Simulation summary

| crystal | symmetry | functional | remark | static dielectric constant |
|---|---|---|---|---|
| RaSnO3 | Pm-3m | r²SCAN | doubtful: two programs disagree under PBEsol | 17.0 |